## Ga15CaSb15Te (space group R3m)
r2SCAN+rVV10 results
heat of formation: -0.2 eV/atom

## Na2KGe3S6 (space group P-1)
HSEsol results
cell volume per atom: 26 A^3/atom

## CdCu2SiS4 (space group Pnma), (1 0 0) face
r2SCAN+rVV10 results
γ_surf: 0.4 J/m2

## Cd5Hg5Te2S8 (space group P21)
DFT-HSE06 results
calculated band-gap energy: 1.0 eV

## Lu2O2Se (space group P-3m1)
r2SCAN+rVV10 results
ρ_calc: 9.55 g cm⁻³
energy relative to competing phases: -84 meV/atom
energy of cohesion: 6.92 eV/atom

## RhZrSb (space group Pnma), (0 1 3) face
DFT-r2SCAN results
electron work function: 4.0 eV

## Na3SbO (space group Cmc21)
DFT-HSE06 results
calculated smallest direct gap: 1.49 eV
calculated Eg (with SOC): 1.31 eV

## Gd2La2Si2O7S3 (space group I41/amd)
DFT-r2SCAN results
cell volume per atom: 16 A^3/atom

## Ta2Ti2Sr3O12 (space group Pn-3m)
DFT-HSE06 results
heat of formation: -3.2 eV/atom

## IrRh2S4 (space group C2/m)
r2SCAN+rVV10 results
heat of formation: -0.6 eV/atom

## Na4HgTe2 (space group P4/mmm), (101) surface
DFT-r2SCAN results
γ_surf: 0.2 J/m2

## beta-BiAsO4
a calculation of effective masses (r2SCAN on HSE06's structure, without spin-orbit coupling) results
VB1–VB2 splitting at the VBM: 0.52 eV

## Al2AuAgO4 (space group P-6m2)
DFT-r2SCAN results
shear modulus of elasticity: 68 GPa
E: 182 GPa

## KNdTe2 (space group R-3m)
DFT-r2SCAN results
compression modulus: 28 GPa

## Bi5La3O12 (space group C2/m)
r2SCAN, harmonic results
lowest optical phonon frequency ω_opt(Γ) in r2SCAN (< 0 if imaginary): -200 cm^-1
r2SCAN maximum zone-center phonon frequency without the nonanalytic correction: 578 cm^-1
minimum r2SCAN phonon frequency at cell-doubling zone-boundary points (negative if imaginary): -255 cm^-1
phonon ω_min (r2SCAN, negative if imaginary, else 0): -255 cm^-1
max. phonon freq. (r2SCAN): 590 cm^-1

## Ni7Cu5 (space group P63), (0001) surface
DFT-r2SCAN results
remark: on the NiCu2 side of (0001), next to Ni
Ea(H2* dissociation, r2SCAN): 0.10 eV
DFT-r2SCAN transition-state energy for bond cleavage in H2: -0.38 eV